Eu6TeO12 [R-3, rhombohedral], (0001)-oriented surface, on: cation
functional: r²SCAN
adsorption energy E_ads of OH on a surface metal or metalloid cation: 0.48 eV